First-principles data

compound, space group, system, functional, remark, result
ThSe2Cl2, C2/m, (001) in-plane biaxial strain of +3%, r²SCAN+D3(BJ), -, longest distance from Cl to its first shell of neighbours 2.853 Å; strain normal to the (001) plane -2.292 %
MgCN2, R-3m, "-2.4% uniaxial strain along [11-20], other dimensions held", DFT (r2SCAN), -, computed smallest direct gap 5.225 eV
LaSb2O4I, P4/mmm, -, mBEEF, -, computed band gap 0.91 eV
Sc2IrSn, P4/mmm, -, SevenNet-0 (machine-learned potential), -, elastic constant C44 12.60 GPa; Poisson's ratio (Hill average) 0.397; longitudinal speed of sound in a polycrystal 3.793 km/s; transverse speed of sound in a polycrystal 1.568 km/s; elastic Debye temperature 193.7 K
Ru4RhAl, P-6m2, -, PET-MAD-S 1.6 (machine-learned potential), -, lowest optical phonon at the zone centre (negative if imaginary) 72.19 cm⁻¹
B2NP, I-42d, -, DFT-PBEsol, -, transverse speed of sound in a polycrystal 8.321 km/s; elastic Debye temperature 1333 K
Sr2CdO3, I4/mmm, -, DFT (r2SCAN), -, elastic constant C33 192.3 GPa; elastic constant C44 53.02 GPa; Poisson's ratio (Hill average) 0.262; longitudinal speed of sound in a polycrystal 5.468 km/s; transverse speed of sound in a polycrystal 3.105 km/s; elastic Debye temperature 409.5 K
Cd5HgZn2Se8, P3m1, -, DFT-PBEsol, without LO-TO splitting, top optical phonon 224 cm-1
NaAgO, Cmme, -, DFT (r2SCAN), -, hole mass (harmonic mean over directions) 0.699 m_e
Cs2RbAsF6, Fm-3m, -, HSE06+BSE, -, binding energy of the lowest direct exciton 1.433 eV; energy of the lowest bright exciton 4.386 eV; refractive index at 589 nm with excitons 1.666
In2Al3PAs4, I-4m2, -, r²SCAN+D3(BJ), -, static permittivity 11.5
SnGeSi6, P-42m, (001) in-plane biaxial strain of +1.2%, PET-OMAD-S (machine-learned potential), -, "energy relative to the unstrained cell 2.301 meV/atom; mean in-plane stress, positive in tension 1.388 GPa"